Computed values

At the PBEsol level, the (001) surface of Fe8Al2Si in C2/m (5.3 Å film) shows a net magnetic moment of 1.6 μB/atom.

According to r2SCAN+rVV10, Ti4WCo3 in No. 123 has a density of states within about 0.2 eV of the Fermi level of 0.899 states/eV per atom.

At the PBEsol+D3(BJ) level, a 2D slab of BaBi2O4 in No. 166 (2-layer-thick film) shows an electron affinity of 2.1 eV.

At the r²SCAN level, MoIr2(001) in No. 141 (11.5 Å thick film) shows a surface energy of 3.5 J/m2.

At the PET-OMat-S (machine-learned potential) level, SrNi2Si2N in No. 139 shows a lowest optical phonon at the zone centre (negative if imaginary) of 132.0 cm⁻¹.

According to vdW-DF2, Si4PN3 in C2/m has a volume of 15 Å³/atom.

According to SevenNet-l3i5 (machine-learned potential), a neutral O monovacancy (V_O) (site 2 of 4) in Ba2In2O5 in No. 25 (36-atom supercell, referenced to the pure elements) has a formation energy of 2.8 eV.

According to MACE-MPA-0 (machine-learned potential), Bi6O8S in R-3 has an elastic constant C44 of 20.79 GPa and a Poisson's ratio (Hill average) of 0.204.

At the HSE06 level, Zr2MoFe3 in R-3m shows a density of states within about 0.4 eV of the Fermi level of 0.520 states/eV per atom and a largest spin moment on one atom of 2.971 μB.

At the LDA level, Ag-site Pd (Pd_Ag) (site 3 of 4) in Co3Ag2 in No. 156 (25% Pd-doped) (remark: doubtful: the run may have ended in a false, metastable or unconverged electronic or spin state) shows a density of states within about 0.4 eV of the Fermi level of 1.181 states/eV per atom, a spin polarisation near the Fermi level of -31.66 %, a net spin moment of the cell of 8.073 μB and a largest spin moment on one atom of 1.693 μB.

According to HSE06, SrTeO4 in No. 15 has a calculated smallest direct gap of 3.204 eV.

According to r2SCAN+SOC, Si-site B (B_Si) (site 1 of 4) in WMoSi4C6 in No. 156 (1/16 substitution) (remark: doubtful: it includes the strain energy of another functional's geometry) has a substitution energy of 1.7 eV.

At the TM level, the (10-10) surface of Y3Pt2AgIn3 in P-62m (6.7 Å film) shows a work function of 3.5 eV.

At the r²SCAN level, Nb-site Mg (Mg_Nb) in cubic Laves phase NbCr2 (1/8 substitution) shows a density of states within about 0.4 eV of the Fermi level of 0.777 states/eV per atom.

According to PBEsol, Ga-site Cd (Cd_Ga) in Ca2AuGa in No. 225 (1/8 substitution) has a density of states within about 0.4 eV of the Fermi level of 0.572 states/eV per atom.

According to HSE06, the (11-20) surface of In4PSb3 in R3m (6.7 Å film) (remark: doubtful: it includes the strain energy of another functional's geometry) has a surface energy of 0.4 J/m2.

According to HSE06, Si-site Mo (Mo_Si) in Zr2Si in No. 140 (1/8 substitution) has a substitution energy of 3.8 eV.

According to r²SCAN, Hf-site Lu (Lu_Hf) in cubic Hf3N4 (1/24 substitution) (remark: doubtful) has a substitution energy of 1.3 eV.

At the r²SCAN level, Sc3RuCoAl4 in No. 174 shows a density of states within about 0.4 eV of the Fermi level of 0.535 states/eV per atom.

According to r²SCAN, NpI3(0001) in No. 176 (6.8 Å thick film) (remark: not the ground state) has an ionization energy of 5.8 eV.

At the PBEsol level, MgAg2TiSe4(100) in No. 82 (11.8 Å thick film) shows a surface energy of 0.2 J/m2.

At the r²SCAN level, the (001) surface of Ti2NiAs in P21/m (13.1 Å film) shows a surface energy of 2.0 J/m2.

At the r²SCAN level, LaYSc2Zn2In2 in No. 115 shows a volume of 24 Å³/atom.

According to MS-PBEl, the (10-10) surface of NaGeSb in P63mc (13.9 Å film) (remark: doubtful: it includes the strain energy of another functional's geometry) has a surface energy of 0.6 J/m2.

According to PBEsol, Sc6MoAs2(10-10) in No. 189 (18.8 Å thick film) has a density of states within about 0.2 eV of the Fermi level of 0.828 states/eV per atom.

At the LDA level, AlSc2InN4 in P2/m shows a calculated band gap of 1.3 eV.

According to PET-OMat-S (machine-learned potential), Au2Cu3In in No. 189 has a bulk modulus of 122 GPa.

According to r2SCAN+rVV10, a neutral Mo-on-Ta antisite in TaMo2Se2Te4 in P3m1 (36-atom cell) has a density of states within about 0.4 eV of the Fermi level of 0.464 states/eV per atom.

At the r²SCAN level, MgTi2CrIr2Al2 in No. 115 shows a density of states within about 0.4 eV of the Fermi level of 0.309 states/eV per atom, a spin polarisation near the Fermi level of 46.10 % and a largest spin moment on one atom of 3.017 μB.

At the SevenNet-0 (machine-learned potential) level, CoAuCu4Sn6 in No. 12 shows a volume of 20 Å³/atom.

At the BLYP level, a neutral In self-interstitial (In_i) in In2AlAs3 in No. 186 (36-atom supercell) shows a calculated widest gap near the Fermi level of 0.222 eV and a calculated gap between filled and empty levels of 0.000 eV.

At the HISS level, In4Te3S in No. 42 (remark: doubtful: the cell and its end members may not have kept one structure) shows an energy of mixing from InTe and InS in the I4/mcm structure of 17.86 meV/atom.